Calculated properties

- amorphous InGaZnO4 of low density (5.24 g/cm³), O atom (bonded to 1 In, 1 Ga and 2 Zn; 2.36 Å from the defect) at an O vacancy (charge 0; the missing O was bonded to 2 Ga and 1 Zn; nearest metals Ga at 1.5 Å, Ga at 1.6 Å, Zn at 1.9 Å, Zn at 3.1 Å and Ga at 3.7 Å): r²SCAN (remark: such values missed their lab check; a learned potential made the glass) C_Q(¹⁷O) 3.27 MHz, EFG tensor asymmetry 0.40